* Zn₄Te₃S (R3m): Boltzmann equation in r2SCAN relative coherence contribution to the lattice thermal conductivity at room temperature (BTE, r2SCAN) 3.00 %, κL,max/κL,min at room temperature (r2SCAN, BTE) 1.00, lattice thermal conductivity along the least conductive direction at room temperature (BTE, r2SCAN) 6.50 W/m-K, mean ratio of phonon line width to phonon frequency at room temperature (DFT-BTE, r2SCAN) 3.10 %, average lattice thermal conductivity at room temperature (r2SCAN) 6.5 W/m-K